{"compound": "tetragonal LuY2O4Cl", "space_group": "P4/mmm", "method": "DFT-PBE", "average volume per atom [Å³/atom]": 16.7}